First-principles data

formula	case	theory	remark	reacting C–H bond distance at the saddle point [Å]	reacting H–Ru bond distance at the saddle point [Å]	reacting C–Ru bond distance at the saddle point [Å]
clean Ru(0001) surface	reaction Ru(EtCp)2 → C14H17Ru* + H* (by C-H scission; Ru(EtCp)2 = bis(ethylcyclopentadienyl)ruthenium) at a full inhibitor layer of chlorotrimethylsilane (bound by SiMe3Cl → SiC3H8Cl* + ½ H2; 1.9 per nm²), 1.57 nm² cell	r²SCAN+rVV10	an unconfirmed saddle; other bonds change too; the inhibitors move aside, over an unknown barrier	1.44	1.63	2.53